Computed values

Formula & Symmetry & Case & Method & Mean NN distance [angstrom] & Thickness d from the bottommost to the topmost atom [angstrom] & Cell length a [angstrom] & Unit-cell edge length b [angstrom] \\
\hline
monoclinic TiMoS$_4$ & Cm, No. 8 & 2D sheet, layer number N = 1 & PBE+D3(BJ) & 2.404 & 3.087 & 3.200 & 5.638 \\